| compound | space group | theory | computed band gap [eV] |
|---|---|---|---|
| MnAs₂Te₄ | No. 12 | DFT-HSE06 | 0.87 |
| MnSn4Se5 | I4 | r²SCAN+rVV10 | 0.48 |
| Sr₃MgRh₂O₉ | No. 164 | DFT-HSE06 | 0.36 |
| Na₄ZnMnO₆ | No. 5 | DFT-HSE06 | 0.76 |
| MgHg₂S₃ | No. 44 | GW (G₀W₀@r²SCAN) | 1.73 |
| GaCr3Te6 | P3m1 | r²SCAN+rVV10 | 0.00 |
| potassium beryllium phosphate | No. 33 | DFT-HSE06 | 7.21 |
| ordered AlSb₀.₂₅As₀.₇₅ | No. 215 | DFT-HSE06 | 1.36 |